First-principles data

intermetallic Ba2Au6Tl5In (No. 6) by SevenNet-l3i5 (machine-learned potential) -> average volume per atom 28 Å3/atom
intermetallic Zr4AgZn (No. 123) by r²SCAN+D3(BJ)-ATM -> average volume per atom 21 Å3/atom